Simulation summary

We ran GGA-PBE on BaScSn (P4/nmm) and found that its density ρ is 4.83 g/cm3, its formation energy ΔE$_{cp}$ relative to the most competing phases is 36 meV per atom, its cohesive energy is 3.64 eV/atom and its DOS(E$_{F}$) is 0.99 per eV per atom.